transition-state theory on ωB97M-V//r²SCAN+rVV10 predicts that Si3H8 adsorbed on amorphous SiO2 with 4.1 OH/nm² (cell footprint 1.45 nm², gas pressure set to 10 Pa) (remark: not checked against measurements; one patch of a glass that a learned potential made; the slab has a lower form) has a log10 of the equilibrium site occupancy (fraction of sites) by the intact molecule at 250 °C, neglecting reactions of -6.8.